{"compound": "tetragonal ZnNi2Se4", "space_group": "I4_1/amd", "system": "Al dopant on a Zn site (Al_Zn), substituted fraction x = 1/4", "method": "r²SCAN+SOC", "remark": "doubtful: it includes the strain energy of another functional's geometry", "substitution energy E_sub [eV]": -0.5}
{"compound": "orthorhombic CrAu5", "space_group": "Cmmm", "system": "Co dopant on a Cr site (Co_Cr), substituted fraction x = 1/4", "method": "PBEsol+DMFT", "largest persistent d-electron local moment in the paramagnet [μ_B]": 4.472, "largest instantaneous d-shell magnetic moment [μ_B]": 4.535}